YCo2Sn2 [P21/m] by r2SCAN => Fermi-level density of states 0.62 per eV per atom
tetragonal Ta2VAu2 [I4/mmm, tetragonal] by r2SCAN => Fermi-level density of states 0.69 per eV per atom
tetragonal CoPt12Sn3 [P4/mmm, tetragonal] by r2SCAN => Fermi-level density of states 0.48 per eV per atom
trigonal Tl2GeAs2Te6 [P-3, trigonal] by r2SCAN+rVV10 => Fermi-level density of states 0.091 per eV per atom
monoclinic Y3Pd2Au [P2_1/m, monoclinic] by r2SCAN => Fermi-level density of states 0.64 per eV per atom
tetragonal CeZn2Ga2 [I4/mmm, tetragonal] by r2SCAN => Fermi-level density of states 0.42 per eV per atom
Ti2Cu3Al [P63/mmc] by r2SCAN => Fermi-level density of states 0.56 per eV per atom
hexagonal Sc10Ga3Te3 [P-62m, hexagonal] by r2SCAN => Fermi-level density of states 0.57 per eV per atom
tetragonal Mg4Sn5 [I4/mmm, tetragonal] by r2SCAN => Fermi-level density of states 0.45 per eV per atom
tetragonal CaRhPd2B [P4/mmm, tetragonal] by r2SCAN => Fermi-level density of states 0.14 per eV per atom
orthorhombic Mo2Ni6P3 [Pmmn, orthorhombic] by r2SCAN => Fermi-level density of states 0.62 per eV per atom
rhombohedral Mg3Pd4Ag [R-3m, rhombohedral] by r2SCAN => Fermi-level density of states 0.38 per eV per atom
hexagonal MoAs [P-6m2, hexagonal] by r2SCAN => Fermi-level density of states 0.42 per eV per atom
Ba3Nb5O15 [P4/mbm] by r2SCAN => Fermi-level density of states 0.11 per eV per atom
La6Ni4RuAl3Sn [P-6m2] by r2SCAN => Fermi-level density of states 0.87 per eV per atom
orthorhombic CaMg3Pd [Cmmm, orthorhombic] by r2SCAN => Fermi-level density of states 0.51 per eV per atom